rhombohedral Ti₃Fe₈Al intermetallic (R3m) by DFT (r2SCAN) (remark: doubtful) -> DOS near EF (about ±0.4 eV) 0.583 states/eV per atom, spin polarisation in the vicinity of the Fermi level 3.78 %, maximum spin magnetic moment on a single atom 2.237 Bohr magnetons
tetragonal Ta₅Ga₃ intermetallic (I4/mcm) by hybrid DFT (HSE06) -> DOS near EF (about ±0.4 eV) 0.450 states/eV per atom
half-Heusler MgNiSb, Mg-site Cd (Cd_{Mg}), 25% Cd by HISS -> DOS near EF (about ±0.4 eV) 0.347 states/eV per atom
orthorhombic Mg₂Rh₃In intermetallic (Cmmm) by hybrid DFT (HSE06) -> DOS near EF (about ±0.4 eV) 0.328 states/eV per atom
hexagonal titanium iron aluminum silicide Ti₃FeAl₃Si₂ (P6̄2m), Ti-site vanadium, 11.1% V by DFT (r2SCAN) (remark: doubtful: the average over energy may be far from the value at the Fermi level itself, and can even change the other way) -> DOS near EF (about ±0.4 eV) 0.719 states/eV per atom
tetragonal CaYPd₆ intermetallic (P4/mmm), neutral Pd monovacancy (V_{Pd}) (next to 8 Pd and 4 Y), 32-atom cell by DFT (r2SCAN) -> DOS near EF (about ±0.4 eV) 0.596 states/eV per atom
cubic Ni1 S1 Se1 (P2₁3), Ni-site Co (Co_{Ni}), 1 in 8 by hybrid DFT (HSE06) (remark: doubtful: the average over energy may be far from the value at the Fermi level itself, and can even change the other way) -> DOS near EF (about ±0.4 eV) 0.489 states/eV per atom
orthorhombic zirconium aluminum nitride Zr₃AlN (Cmcm) by hybrid DFT (HSE06) -> DOS near EF (about ±0.4 eV) 0.415 states/eV per atom
B5N4As (Imm2), Ge substituting for B (next to 3 N), 1 in 25 by DFT (PBEsol) -> DOS near EF (about ±0.4 eV) 0.047 states/eV per atom
orthorhombic tantalum niobium vanadium carbide Ta₄NbV₃C₈ (Pmm2), C-site Ge (Ge_{C}) (site 4 of 6), 1 in 16 by DFT (r2SCAN) -> DOS near EF (about ±0.4 eV) 0.390 states/eV per atom
tetragonal Mg₅Rh₄In intermetallic (P4/mmm), neutral Mg self-interstitial (Mgᵢ), 40-atom cell by BEEF-vdW -> DOS near EF (about ±0.4 eV) 0.491 states/eV per atom
tetragonal Mn₂Fe₃ intermetallic (P4/mmm), Mn-site Cr (Cr_{Mn}) (site 1 of 2), 12.5% Cr by MVS -> DOS near EF (about ±0.4 eV) 0.917 states/eV per atom, spin polarisation in the vicinity of the Fermi level -41.74 %, net spin magnetic moment per cell 62.77 Bohr magnetons, maximum spin magnetic moment on a single atom 3.568 Bohr magnetons
hexagonal LaAg₃Al₂ intermetallic (P6/mmm), Ag-site Au (Au_{Ag}), 16.7% Au by mBEEF -> DOS near EF (about ±0.4 eV) 0.472 states/eV per atom
Ti2IrRhNi2Al2 (P-4m2), Nb substituting for Ti, 1 in 8 by hybrid DFT (HSE06) -> DOS near EF (about ±0.4 eV) 0.562 states/eV per atom
rhombohedral BaPdNiZn intermetallic (R3m) by hybrid DFT (HSE06) -> DOS near EF (about ±0.4 eV) 0.363 states/eV per atom
T′-phase La₂CuO₄, Cu-site Au (Au_{Cu}), 1 in 5 by DFT (PBEsol) (remark: doubtful: the average over energy may be far from the value at the Fermi level itself, and can even change the other way) -> DOS near EF (about ±0.4 eV) 0.143 states/eV per atom
Hf2Pd3In (P-3m1) by r²SCAN+rVV10 -> DOS near EF (about ±0.4 eV) 0.568 states/eV per atom
rhombohedral C1 Hf4 N4 Nb1 (R3m), neutral Hf monovacancy (V_{Hf}) (site 2 of 4), 30-atom cell by DFT (r2SCAN) -> DOS near EF (about ±0.4 eV) 0.188 states/eV per atom
triclinic LaAu₁₀Ag₂ intermetallic (P1̄), Au-site Cd (Cd_{Au}) (site 5 of 6), 1 in 20 by HISS -> DOS near EF (about ±0.4 eV) 0.260 states/eV per atom
monoclinic Ta₂Re₅ intermetallic (C2/m) by DFT (PBEsol) -> DOS near EF (about ±0.4 eV) 0.706 states/eV per atom
monoclinic AgAu₄Sn intermetallic (C2/m) by DFT (PBEsol) -> DOS near EF (about ±0.4 eV) 0.268 states/eV per atom, mixing energy relative to Ag₅Sn and Au₅Sn in the C2/m structure -28.88 meV atom⁻¹
trigonal Pt1 S3 Te1 Zr1 (P3m1), S-site As (As_{S}) (site 3 of 3), 16.7% As by rVV10 -> DOS near EF (about ±0.4 eV) 0.345 states/eV per atom
tetragonal Mg₂PdAu₄Zn intermetallic (P4/mmm) by HSE12s -> DOS near EF (about ±0.4 eV) 0.245 states/eV per atom
tetragonal lanthanum nickel gold arsenide La₂Ni₃AuAs₄ (P4̄m2) by HISS -> DOS near EF (about ±0.4 eV) 0.286 states/eV per atom
4Ha-NbSe₂ by WC -> DOS near EF (about ±0.4 eV) 0.741 states/eV per atom
HfZrCN (P4mm), neutral N-on-C antisite (next to 4 Hf and 2 Zr), 48-atom cell by DFT (PBEsol) -> DOS near EF (about ±0.4 eV) 0.239 states/eV per atom
trigonal barium lanthanum nickel arsenide BaLaNi₂As₂ (P3̄m1) by r²SCAN+rVV10 -> DOS near EF (about ±0.4 eV) 0.605 states/eV per atom
orthorhombic PrPdGa intermetallic (Pnma) by DFT (r2SCAN) -> DOS near EF (about ±0.4 eV) 0.853 states/eV per atom, spin polarisation in the vicinity of the Fermi level 47.59 %, maximum spin magnetic moment on a single atom 1.977 Bohr magnetons
Sr3MnN3 (P63/m), B substituting for N, 1 in 12 by DFT (r2SCAN) -> DOS near EF (about ±0.4 eV) 0.319 states/eV per atom, spin polarisation in the vicinity of the Fermi level 73.68 %, net spin magnetic moment per cell 5.999 Bohr magnetons, maximum spin magnetic moment on a single atom 1.557 Bohr magnetons
tetragonal Al2 Cu1 Ni1 Pt2 Ti2 (P4̄m2), Cu-site Mn (Mn_{Cu}), 1 in 4 by r²SCAN+rVV10 -> DOS near EF (about ±0.4 eV) 0.521 states/eV per atom
cubic Fe3 Ga4 Mn4 Ni4 Ru1 (P4̄3m) by DFT (LDA) -> DOS near EF (about ±0.4 eV) 0.795 states/eV per atom, spin polarisation in the vicinity of the Fermi level 39.93 %, polycrystalline shear modulus in the Voigt-Reuss-Hill approximation 88.95 GPa, polycrystalline Young's modulus (Hill) 236.3 GPa, maximum zone-centre vibrational frequency of the computational cell 310.0 cm^-1, maximum spin magnetic moment on a single atom 2.668 Bohr magnetons
monoclinic In4 S2 Se3 (C2/m), Se-site Sb (Sb_{Se}) (5-fold site), 16.7% Sb by HISS -> DOS near EF (about ±0.4 eV) 0.185 states/eV per atom